Crystal, System, Method, Remark, Energy to move that N into the electrode [eV]
"IrO2/AlN/IrO2 stack in short circuit ((0001)-oriented wurtzite film, O-terminated (101) electrodes)", "8 cation planes thick, rutile IrO2 strained to fit the film, single domain, polarized from bottom to top, with one N moved from the film's outermost layer into the electrode at the bottom interface, one per 50 Å², neutral cell", LDA on r²SCAN+rVV10 geometries, not checked against measurements; an electrode reconstructed; the vacancy moved or changed its form; the defect is spread over several sites, -1.06